[r²SCANh] ordered Mg₀.₇₅Hg₀.₂₅Te (space group P4̄3m), v_Te×: change of the net moment by a vacancy = 0.00 μB
[r2SCAN] ordered CuInTe₀.₅S₁.₅ (space group C2), v_In×: change of the net moment by a vacancy = 0.00 μB
[r2SCAN] CuAlTeSe (space group Cc), v_Cu×: change of the net moment by a vacancy = 0.00 μB
[r2SCAN] Ti₂SiC MAX phase, v_Si×: change of the net moment by a vacancy = 0.00 μB
[r2SCAN] Zr3MoN6 (space group Cmc21), neutral N vacancy: change of the net moment by a vacancy = 1 μB
[r²SCAN+U] NaGdTi₂O₆ (space group Pmn2₁), v_Ti×: change of the net moment by a vacancy = 0.00 μB
[r²SCAN+U] LiCoAsO₄ (space group Pnma), v_O×: change of the net moment by a vacancy = 0.00 μB
[HSE06] sulvanite Cu₃TaTe₄, v_Te×: change of the net moment by a vacancy = 0.00 μB
[PBEsol] Y₂In (space group P6₃/mmc), v_In×: change of the net moment by a vacancy = 0.00 μB
[r²SCAN+rVV10] CdGa₄Sb₄Se (space group R3m), v_Se×: change of the net moment by a vacancy = 0.00 μB
[r2SCAN] CdHf₄N₃ (space group P6₃/mmc), v_N×: change of the net moment by a vacancy = 0.00 μB
[r2SCAN] Li₂NiSn₃O₈ (space group P4₃32), v_O×: change of the net moment by a vacancy = 0.00 μB
[r2SCAN] Zr₂MnFe₃ (space group R3̄m), v_Mn×: change of the net moment by a vacancy = -2.43 μB
[r²SCAN+U] Lu₂MnTiO₆ (space group P2₁/c), v_O×: change of the net moment by a vacancy = 0.00 μB
[r2SCAN] CaAl₂O₄ (space group P2₁), v_O×: change of the net moment by a vacancy = 0.00 μB
[r2SCAN] RbBiSiS₄ (space group P2₁/c), v_Si×: change of the net moment by a vacancy = 0.00 μB
[r2SCAN] calcite-type ZnCO₃, v_O×: change of the net moment by a vacancy = 0.00 μB
[r2SCAN] La₂AlCrO₆ (space group P2₁/c), v_O×: change of the net moment by a vacancy = 0.00 μB
[r2SCAN] PbPdO₂ (space group Imma), v_O×: change of the net moment by a vacancy = 0.00 μB
[r2SCAN] ordered YSe₀.₂₅S₀.₇₅ (space group P6₃/mmc), v_Y×: change of the net moment by a vacancy = 0.00 μB
[r2SCAN] β′-MgAg, v_Mg×: change of the net moment by a vacancy = 0.00 μB
[HSE06] Tl₂ZrGe₃O₉ (space group P6₃/m), v_O×: change of the net moment by a vacancy = 0.00 μB
[r2SCAN] InZr4N3 (space group P63/mmc), neutral In vacancy: change of the net moment by a vacancy = 1.09 μB
[r2SCAN] BaAg₂S₂ (space group P3̄m1), v_S×: change of the net moment by a vacancy = 0.00 μB